First-principles data

Nb impurity at the bcc Mo Σ7 (321)[$\bar{1}$11] symmetric tilt GB, solute concentration at the boundary of 1 atom/0.93 nm²
functional: GGA-PBEsol
remark: only its sign in r2SCAN was checked against measurements
Rice-Wang change in the work of separation per solute atom (negative if embrittling) (solute at its most stable site on either fracture surface): 0.12 eV

Si-site As at the symmetric tilt grain boundary with (114) boundary plane and [1$\bar{1}$0] tilt axis in C11b WSi$_{2}$, solute concentration at the boundary of 1 atom/0.82 nm²
functional: RPBE
remark: not checked against measurements
Rice-Wang change in the work of separation per solute atom (negative if embrittling) (solute left where the cleavage finds it): -0.29 eV

B impurity at the Σ7 (321)[$\bar{1}$11] symmetric tilt grain boundary of face-centered cubic Ir, solute concentration at the boundary of 1 atom/0.83 nm²
functional: r²SCAN
remark: only its sign was checked against measurements
Rice-Wang change in the work of separation per solute atom (negative if embrittling) (solute left where the cleavage finds it): -0.08 eV
change in the work of separation per area (solute left where the cleavage finds it): -0.02 J/m²

silicon at the coincidence interface joining Ru(0001) to β-Si$_{3}$N$_{4}$(0001), Γ = 1/1.58 atoms/nm², 25:3 interface supercell, twisted by 30°, Si$_{3}$N$_{4}$ lattice strained 2.6% and 2.6%
functional: RPBE
remark: the same calculation in r2SCAN missed its lab check; an idealized interface, with no sites tried inside the Si3N4
Rice-Wang change in the work of separation per solute atom (negative if embrittling) (solute on the Ru fracture surface): -0.03 eV

Cu substituting for Ru at the Σ9 (221)[1-10] symmetric tilt grain boundary in CsCl-type RuAl, one solute atom per 0.80 nm²
functional: r²SCAN
remark: not checked against measurements
Rice-Wang change in the work of separation per solute atom (negative if embrittling) (solute at its most stable site on either fracture surface): -0.96 eV
change in the work of separation per area (solute at its most stable site on either fracture surface): -0.19 J/m²
free-surface segregation energy from a substitutional site in bulk RuAl (negative if bound) (solute at its most stable site on either fracture surface): -1.15 eV

N at the coincidence interface of Ru(0001) with N-terminated WC-type TaN(0001), Γ = 1/1.01 atoms/nm², 16:13 interface supercell, twisted by 13.9°, TaN lattice strained 2.2% and 2.2%
functional: GGA-PBEsol
remark: the same calculation in r2SCAN missed its lab check; an idealized interface, with no sites tried inside the TaN; the fracture surfaces are metastable
Rice-Wang change in the work of separation per solute atom (negative if embrittling) (solute on the TaN fracture surface): 0.04 eV

Co substituting for Ir at the Σ3 (112)[1-10] symmetric tilt grain boundary in CsCl-type IrAl, one solute atom per 0.88 nm²
functional: GGA-PBEsol
remark: not checked against measurements
Rice-Wang change in the work of separation per solute atom (negative if embrittling) (solute at its most stable site on either fracture surface): 0.23 eV

bismuth impurity at the CSL Σ9 (221)[1$\bar{1}$0] symmetric tilt boundary in fcc copper, solute concentration at the boundary of 1 atom/0.77 nm²
functional: RPBE
remark: only its sign in r2SCAN was checked against measurements
Rice-Wang change in the work of separation per solute atom (negative if embrittling) (solute left where the cleavage finds it): -1.62 eV

C replacing Si at the (101) twin boundary in NiSi with the MnP structure, solute concentration at the boundary of 1 atom/1.01 nm²
functional: GGA-PBEsol
remark: not checked against measurements; the fracture surfaces are metastable
Rice-Wang change in the work of separation per solute atom (negative if embrittling) (solute at its most stable site on either fracture surface): -1.21 eV

Ru(0001)/double-layer graphene coincidence interface containing C, solute density one per 0.82 nm², 13:16 coincidence cell, 13.9° rotation, graphene strained by -1% and -1%
functional: r2SCAN+rVV10
remark: the same calculation in r2SCAN missed its lab check; an idealized interface, with no sites tried inside the graphene; may not be fully relaxed
Rice-Wang change in the work of separation per solute atom (negative if embrittling) (solute on the Ru fracture surface): -1.50 eV
change in the work of separation per area (solute on the Ru fracture surface): -0.29 J/m²

interstitial F at the coincidence interface of Al-terminated θ-CuAl2(001) with two sheets of graphene, solute density one per 1.08 nm², 3:20 coincidence cell, 15° rotation, graphene strained by 3.5% and -0.4%
functional: RPBE+D4
remark: the same calculation in r2SCAN missed its lab check; an idealized interface, with no sites tried inside the graphene
Rice-Wang change in the work of separation per solute atom (negative if embrittling) (solute on the graphene fracture surface): 3.26 eV

interstitial N at the Al$_{3}$Sc(111)/Ta-terminated WC-type TaN(0001) interface, Γ = 1/0.87 atoms/nm², 1:4 interface supercell, twisted by 0°, TaN lattice strained -1.6% and -1.6%
functional: r²SCAN
remark: this method missed its lab check; an idealized interface, with no sites tried inside the TaN; the host has moments that may be an artifact; the conductor would break within itself first
Rice-Wang change in the work of separation per solute atom (negative if embrittling) (solute on the Al3Sc fracture surface): -0.32 eV
change in the work of separation per area (solute on the Al3Sc fracture surface): -0.06 J/m²

S at the Mo(110)/TiN(111) coincidence interface with N-terminated TiN, Γ = 1/0.98 atoms/nm², 14:13 interface supercell, twisted by 0.8°, TiN lattice strained 0.2% and -2.7%
functional: GGA-PBEsol
remark: the same calculation in r2SCAN missed its lab check; an idealized interface, with no sites tried inside the TiN; the fracture surfaces are metastable
Rice-Wang change in the work of separation per solute atom (negative if embrittling) (solute on the Mo fracture surface): -4.27 eV

Si-site S at the symmetric tilt grain boundary with (103) boundary plane and [010] tilt axis in C11b MoSi$_{2}$, solute concentration at the boundary of 1 atom/0.99 nm²
functional: GGA-PBEsol
remark: not checked against measurements
Rice-Wang change in the work of separation per solute atom (negative if embrittling) (solute left where the cleavage finds it): -1.61 eV

F at the Σ5 symmetric tilt grain boundary on the (210) plane with [001] tilt axis in fcc Rh, solute concentration at the boundary of 1 atom/0.81 nm²
functional: GGA-PBEsol
remark: only its sign in r2SCAN was checked against measurements
Rice-Wang change in the work of separation per solute atom (negative if embrittling) (solute at its most stable site on either fracture surface): -3.07 eV

interstitial N at the metastable form of the coincidence interface of tetragonal MoSi2(110) with O-terminated α-quartz SiO2(0001), one solute atom per 1.59 nm², matched at 9:7 surface cells, rotated by 19°, SiO2 strained by 4.4% and 4%
functional: GGA-PBEsol
remark: the same calculation in r2SCAN missed its lab check; an idealized interface, with no sites tried inside the SiO2; the partner has distorted; the clean interface may be only metastable; the conductor would break within itself first; the fracture surfaces are metastable; the bare oxygen-rich face may have a lower form
Rice-Wang change in the work of separation per solute atom (negative if embrittling) (solute on the MoSi2 fracture surface): 0.29 eV